r²SCAN+rVV10 gives Nb substituting for W in D019 WCo3 in P63/mmc (1 in 6) a substitution energy of -0.59 eV.